transition-state theory on r2SCAN+rVV10 gives the reaction Si-Si + H2S → Si-SH + H-Si of one molecule with one Si-Si bond in hydrogenated amorphous SiC with 42 atomic percent hydrogen (simulated as Si40C44H60) (at a representative 2.31 Å Si–Si bond, attacked Si coordinated by 1 H, 2 C and 1 Si, leaving Si by 2 C and 2 Si at 103°, 113° and 114° to the bond) (remark: not checked against measurements; the glass is a bond-switching model; other bonds change too; no tunnelling or back reaction) a log₁₀ A (pre-exponential factor A in s⁻¹, with zero-point correction, 25 °C) of 14.1, a log10 of the reaction rate constant k in s⁻¹ at 400 °C, starting from the molecular precursor state beside the bond of -3.0, a log₁₀ k_eff (effective rate per bond in s⁻¹, equilibrium with 1 bar gas, 400 °C) of -13.6, a log₁₀ A (pre-exponential factor A in s⁻¹, with zero-point correction, 400 °C) of 13.4, a log10 of the reaction rate constant k in s⁻¹ at 900 °C, starting from the molecular precursor state beside the bond of 3.8 and a log₁₀ k_eff (effective rate per bond in s⁻¹, equilibrium with 1 bar gas, 900 °C) of -5.4.

DD-PBE0 on r2SCAN geometries gives an added nickel atom in amorphous SiO2 of normal density made by bond switching (charge state 0, ground-state site in each structural model, averaged over models) (remark: not checked against measurements; the glass is a bond-switching model) a solution energy with a gas-phase Ni atom as reference of 0.07 eV.

r2SCAN+rVV10//rev-vdW-DF2 predicts that the reaction PtCl2(CO)2* → PtCl2(CO)* + CO* on Si-terminated PtSi(011) (axes b < a < c) precovered with 3.8 N(CH3)2 per nm² (cell cross-section 1.58 nm^2) (remark: the same calculation in rev-vdW-DF2 missed its lab check on clean surfaces' barriers; an adsorbed state may be short-lived; it may split as it lands; DFT didn't follow the whole path) has an activation energy from the adsorbed reactant of 0.47 eV.

LAK on r2SCAN geometries predicts that an O atom (bonded to 1 In and 2 Ga; 2.90 Å from the defect) at an O vacancy holding one H (charge -1; as H on metal; the missing O was bonded to 1 In and 2 Ga; nearest metals Ga at 1.4 Å, Ga at 1.6 Å, In at 2.4 Å, Ga at 2.8 Å and Ga at 3.4 Å) in amorphous In-Ga-O with In:Ga = 1:5 (remark: such values missed their lab check; a learned potential made the glass; metals trap two of the electrons, and in HSE06 such forms are almost never as stable as charge +1) has a ¹⁷O QCC (C_Q) of 5.59 MHz.

HSE06 predicts that a Fe atom occupying a Sn lattice site in tetragonal rutile O2Sn (lowest-energy configuration for each charge state) (remark: the supercell may bias an open shell's anisotropy; not checked against measurements) has a ΔE^f (q = +1, E_F = E_v, hydrostatic, ΔV/V_0 = -1.5%) of -192 meV, a ΔE^f (q = +1, E_F = E_v, hydrostatic, ΔV/V_0 = +1.5%) of 176 meV, an E_form(ε_biax = -2%) − E_form(ε_biax = 0), (001) plane, q = +1, E_F = E_V of -296 meV, an E_form(ε_biax = +2%) − E_form(ε_biax = 0), (001) plane, q = +1, E_F = E_V of 194 meV, a ΔE_f (q = +1, E_F = E_VBM) at -1% strain under uniaxial stress along [100] of -29 meV and a ΔE_f (q = +1, E_F = E_VBM) at +1% strain under uniaxial stress along [100] of 23 meV.

r2SCAN with HSE06 band edges gives Nb on Zn's site in MgZn7Se8 in F-43m (an ordered alloy, on the 4b site with 4 Se neighbours at a mean 2.47 Å) (remark: less sure for a partly filled d or f shell; the host's gap may be too narrow) a trap level E_t − E_v (2+/+) of 0.55 eV and a trap depth E_c − E_t (2+/+) of 1.94 eV.

r2SCAN predicts that an extra Rh atom in amorphous HfAl2O5 (charge +3, mean over cells' lowest sites) (remark: a learned potential made the glass) has a Bader charge of Rh of 1.23 e and a total spin moment of the cell of 0.0 Bohr magnetons.

HISS + one-dimensional multiphonon theory with HSE06 coupling predicts that an oxygen divacancy in monoclinic HfO2 in P21/c, monoclinic (at O sites with 4 Hf neighbors (average 2.20 Å) and 3 Hf neighbors (average 2.08 Å), spin moment 1 μB in the +1 charge state and 0 μB in the 0 charge state) (remark: other routes probably dominate; depends on where the coupling is taken; such values missed their lab check badly, and real capture can be far faster) has a direct MPE electron capture cross section at 300 K (initial charge +1) of 7.7e-18 cm².

a mean-field microkinetic model on r2SCAN+rVV10//rev-vdW-DF2 (worse than guessing on published processes) predicts that thermal ALD of RuAl on Al/Ru-terminated RuAl(110) from Ru(EtCp)2, then Al(CH3)3 (doses: 10 Pa for 2 s then 100 Pa for 10 s, with 5 s purges) (remark: this model missed its lab check; the model has no sink for the precursor's carbon, so any that stays limits growth; the slab's lower magnetic state isn't used; no growth of RuAl, with solid C favoured; that may be false, as this functional puts deposition too far uphill) has a net growth per cycle (GPC) of Al at 100 °C of 0.00 atoms/nm², a net growth per cycle (GPC) of Ru at 100 °C of 0.00 atoms/nm², a net growth per cycle (GPC) of Al at 200 °C of 0.00 atoms/nm², a net growth per cycle (GPC) of Ru at 200 °C of 0.00 atoms/nm², a net growth per cycle (GPC) of Al at 300 °C of 0.00 atoms/nm² and a net growth per cycle (GPC) of Ru at 300 °C of 0.00 atoms/nm².

transition-state theory on PBEsol with r2SCAN+rVV10's prefactor predicts that a single Al adatom on 3% biaxially tensile-strained Ru(0001) (remark: not checked against measurements) has a site-to-site jump frequency per path along the easiest direction at 25 °C of 6.8e+08 s⁻¹, a site-to-site jump frequency per path along the easiest direction at 100 °C of 3.9e+09 s⁻¹, a site-to-site jump frequency per path along the easiest direction at 250 °C of 2.9e+10 s⁻¹ and a site-to-site jump frequency per path along the easiest direction at 400 °C of 8.7e+10 s⁻¹.

r2SCAN+rVV10 gives the band of the Ge-H stretch of GeH bonded to three Si (one mode per cell) at the reacting site after the step Si-H* + Hf(NEtMe)4 → Si-Hf(NEtMe)3* + HNEtMe on H-terminated Si0.5Ge0.5(100)-(2×1) (one H per dimer atom) (supercell cross-section 1.2 nm²) (remark: one random arrangement of the alloy; the product may have lower forms) a harmonic frequency of 2042 cm^-1, an anharmonic frequency (Morse estimate) of 1962 cm^-1 and a harmonic freq. (deuterated, H → D) of 1454 cm^-1.

HSE06 predicts that a defect pair of a Mg atom occupying a Ga lattice site and a F interstitial in hexagonal GaN (charge -1, spin 1/2, about Cs symmetry, nucleus: Mg with 1 F at 1.85 Å and 3 N at 2.00 to 2.04 Å, part of the defect, 2.88 Å from the atom with the most spin) (remark: the isotropic part lacks core polarization) has an isotropic part of the ²⁵Mg hyperfine tensor of 1.31 MHz and an anisotropic ²⁵Mg hyperfine coupling constant b (A∥ = a + 2b) of -0.21 MHz.

r2SCAN gives a Ga atom (bonded to 4 O; 3.38 Å from the defect) at an O vacancy holding two H (charge 0; as two H on metals; the missing O was bonded to 1 Ga and 3 Zn; nearest metals Ga at 1.6 Å, Zn at 2.1 Å, Zn at 2.2 Å, Zn at 2.7 Å and Zn at 3.4 Å) in a-In–Ga–Zn–O with cation ratio In:Ga:Zn = 1:3:6 (remark: not checked against measurements; a learned potential made the glass; with the core hole its sign may differ) an initial-state Ga 1s core-level shift (CLS) from the mean Ga binding energy in the defect-free film of -0.16 eV and a ΔE_B(Ga 1s, initial state) with respect to the same site in the defect-free cell of -0.19 eV.

HSE06 gives Bi on Si's site next to interstitial C in diamond cubic Si in Fd-3m (in its lowest form at each charge) a trace of the relaxation volume tensor for q = +1, E_F at the VBM of 24.2 Å³, a relaxation volume ΔV_rel of the +1 charge state, Fermi energy at the conduction band edge of 21.4 Å³, a lower bound over defect orientations of the formation energy change per unit tensile biaxial strain in the (001) plane, charge +1, Fermi level at VBM of -271 meV/%, a max. slope of formation energy vs. (001) biaxial tensile strain across orientational variants of the defect, q = +1, E_F = VBM of -18 meV/%, a dE_f/dε for uniaxial stress ∥ [110] (ε > 0 in tension, q = +1, E_F = E_VBM, min. over orientations) of -147 meV/% and a formation energy change per unit tensile strain under [110] uniaxial stress, highest value over orientations, q = +1, E_F at the valence band maximum of 31 meV/%.

r2SCAN+rVV10 predicts that the band of the Si-O stretch of OH bonded to Si (the lower in wavenumber of 2 such; one mode per cell) at the reacting site before the step O-H* + O-Si(nPr)Cl2* → (O)2Si(nPr)Cl* + HCl (earlier: Si(nPr)Cl3 binds at O-H and loses Cl as HCl) on amorphous SiO2 with 4.1 OH per nm² (1.5 nm² cell) (remark: not checked against measurements; one small patch, and a learned potential made the glass) has an infrared intensity I_⊥ (per cell, field perpendicular to the surface plane) of 11 km/mol.

r2SCAN on HSE06 geometries predicts that a defect pair of a Li atom occupying a Mg lattice site and a N atom occupying an O lattice site in rocksalt MgO (charge +3, spin 1/2, about Cs symmetry, nucleus: O with 1 N at 1.36 Å and 4 Mg at 2.13 to 2.41 Å, 1.36 Å from the atom with the most spin, mean of 2 alike) has an oxygen-17 quadrupole coupling constant (QCC) of -12.5 MHz and a Voronoi atomic spin population ρ of 0.159 electrons.

rev-vdW-DF2 gives H2 dissociation (H2* → 2 H*) on Ir(111) with 7.8 preadsorbed NH per nm² (cell cross-section 1.03 nm^2) (remark: this method missed its lab check on clean surfaces' barriers; the layer has a lower arrangement that the search missed; the barrier may be too high, as the path starts above the reactants' lowest state; counts from the reactant's rearranged layer; the top may be too high, as its layer is in a higher form than the reactant's; the saddle is mainly another motion than the bond's breaking) a transition-state energy relative to the gas-phase reactant of 0.52 eV.

CCSD(T)//ωB97X-D3(BJ) gives the gas-phase dissociative electron attachment e⁻ + SiMe3(NHtBu) → SiMe2(NHtBu)⁻ + CH3 (remark: not checked against measurements) a thermochemical onset at 0 K of 2.96 eV.

r2SCAN on r2SCAN+rVV10 geometries predicts that a Cl atom (bonded to B) of intact adsorbed BCl3 on hydroxylated wurtzite ZnO(0001) (5.6 bridging OH/nm²) (adsorbed at an areal density of 0.92/nm²) (remark: the slab has an unscreened polarization field; at best metastable, as a reacted form is lower; a bond of the surface opens) has a ground-state q_Bader(Cl) of -0.74 e, an atoms-in-molecules (AIM) charge on Cl with the core vacancy present and its charge counted of 0.04 e and a change in adsorbate Bader electron population from the ground state to the core-hole state (overestimates electron transfer) of 0.18.

transition-state theory on ωB97M-V//r2SCAN+rVV10 predicts that the reaction H(g) + F* → HF(g) (abstraction by a radical) at a surface C atom on otherwise H-covered diamond(001)-2×1 (a neighbouring C bears H, 1.01 nm² cell) (remark: r2SCAN+rVV10 missed its lab check on barriers) has a log10(rate/s⁻¹) per free site from the gas at 1 Torr, 700 °C of -0.6, a log10(rate/s⁻¹) per free site from the gas at 1 Torr, 900 °C of 0.5 and a log10(rate/s⁻¹) per free site from the gas at 1 Torr, 1100 °C of 1.3.

LDA predicts that Hf0.5Zr0.5O2 with the antipolar Pbca structure (lattice-matched to the polar phase's (101) plane under 0% biaxial strain, own minimum-energy orientation, cation disorder from a single Hf16Zr16O64 SQS) (remark: not checked against measurements) has a ΔE relative to the polar Pca2_1 film of -14.8 meV per formula unit.

PBEsol gives the band of the rock of CH3 bonded to Si (the 3rd highest in wavenumber of 3 such; one mode per cell) at the reacting site after the step SiMe3Cl → SiMe3* + Cl* on bare TiN(100) (1.2 nm² cell) (remark: such values missed their lab check in r2SCAN+rVV10; the product may have lower forms) a harmonic frequency of 664 cm^-1.

HSE06+D3(BJ)//r2SCAN+rVV10 predicts that a lone Pt adatom on biaxially stretched single-layer WSe2 (3% tensile strain) (remark: the same calculation in r2SCAN+rVV10 missed its lab check on metal adatoms) has an energy of adsorption from the free atom (negative for stable adsorption) of -2.930 eV.

r2SCAN gives wz-Al0.75Sc0.25N with Si and compensating vacancies on 6.25% and 2.08% of the cation lattice sites, respectively (-2% biaxially strained (0001) film, disorder represented by a single Al32Sc12Si3N48 SQS, concerted polarization flip through the flat-layered hexagonal structure) (remark: not checked against measurements) a switching barrier E_b of 425.0 meV per formula unit, an energy of the polarization-reversed state with respect to the starting state, for a fixed dopant arrangement of -1.5 meV per formula unit and a P_sp (half the switching charge along c) of 127.5 μC/cm².

PBEsol on HSE06 geometries gives a B-on-N antisite in zincblende BN (charge 0, spin 1, about Cs symmetry, nucleus: B with 4 B at 1.59 to 1.74 Å, part of the defect and with the most spin) (remark: the ground state is unsure) an isotropic component of the boron-11 hyperfine interaction of 4.35 MHz, an axial part b of the boron-11 hyperfine tensor (where A∥ = a + 2b) of -15.5 MHz, a C_Q(¹¹B) of -3.40 MHz and a Voronoi atomic spin population ρ of 0.673 electrons.

HSE06-D3(BJ)//r2SCAN+rVV10 gives the ligand transfer F* + SiCl4 → Cl* + SiFCl3, which hands Cl to a top Al atom (originally bonded to 2 O and 2 F; already with 1 Cl in place of as many F) on fluorinated α-Al2O3(0001) with 10.2×10¹⁴ F/cm² (1.37 nm^2 surface supercell) (remark: not checked against measurements; other bonds change too; the product has a lower form; the starting surface has a lower form) an E_rxn, isolated reactants to isolated products of 2.04 eV and an energy of the desorbed gaseous product relative to its adsorbed state of 1.73 eV.

r2SCAN ΔSCF on r2SCAN+rVV10 geometries predicts that an O atom (in C9H21O3Ti; bonded to C and Ti) of the adsorbed product of the step Ti(OiPr)4 → Ti(OiPr)3* + OiPr* on bare, unpassivated (101) surface of the anatase polymorph of TiO2 (adsorbed at an areal density of 0.86/nm²) (remark: its lab check passed, but had no case like this; the product may have lower forms) has an O 1s BE (vs. E_vac of the adsorbate-free surface, one-point calibration to experiment) of 537.24 eV, an E_B(O 1s) − E_B(substrate O 1s) of 1.66 eV, an initial-state contribution to the O 1s core-level shift relative to the substrate peak of 0.86 eV and a ΔBE_final(O 1s) vs. substrate peak of 0.80 eV.

r2SCAN gives Bi atom migration along the coincidence-matched Rh(111)/TiN(111) heterointerface with Ti-terminated TiN (16:13 coincidence cell, rotation angle 13.9°, TiN strained by -0.4% and -0.4%) (remark: this method missed its lab check; an idealized interface) an E_a along [-101], with any defect formation energy included of 2.98 eV, an E_a along [1-21], with any defect formation energy included of 2.98 eV, an activation energy in the easiest direction minus the bulk value of -0.20 eV and a Q_gb − Q_v + E_seg (minimum over directions, E_seg < 0 for segregation) of -0.64 eV.

optB88-vdW//rev-vdW-DF2 predicts that NH3* + Cl* → NH2* + HCl* on Si-terminated Mo5Si3(110) (remark: the same calculation in rev-vdW-DF2 missed its lab check) has a ΔE‡ from the separately adsorbed reactants of 1.58 eV.

RPBE gives TiAl in P4/mmm (L10 structure, in shear on (111) along [11-2], other stresses relaxed) a shear component of the Cauchy stress at an imposed shear strain of 1.4% of 0.70 GPa, a shear component of the Cauchy stress at an imposed shear strain of 3.5% of 1.65 GPa, a shear component of the Cauchy stress at an imposed shear strain of 7% of 2.82 GPa and a shear component of the Cauchy stress at an imposed shear strain of 10.5% of 3.75 GPa.

TASK predicts that interstitial O near the interface of amorphous ZrO2 on amorphous Al2O3 (4.9 Å into the amorphous Al2O3 from interface 1, bonded to 2 Al + 1 O at charge +2, bonded to 4 Al at charge -2) (remark: one site in one model; one charge is only metastable; the glass itself may hold the carrier; not converged with the cell's size; the same calculation in HSE06 missed its lab check) has a Fermi level above the amorphous ZrO2 VBM at which charge states +2 and +1 have equal formation energy of -0.90 eV.

r2SCAN on HSE06 geometries predicts that a Ni atom occupying an Al lattice site in wurtzite AlN in P63mc, hexagonal (charge -1, spin 1, about Cs symmetry, nucleus: Al with 4 N at 1.83 to 1.91 Å, 3.13 Å from the atom with the most spin, mean of 2 alike) (remark: the isotropic part lacks core polarization) has an isotropic ²⁷Al HFCC of -1.85 MHz and a ²⁷Al dipolar hyperfine coupling b (A_∥ = a_iso + 2b) of 0.70 MHz.